First-principles data

## HfGe2SiO8 (C2/m), neutral germanium monovacancy (V_Ge), cell size N_atoms = 24
mTASK results
total spin moment m_s of the cell: 4 Bohr magnetons
maximum spin magnetic moment on a single atom: 0.786 Bohr magnetons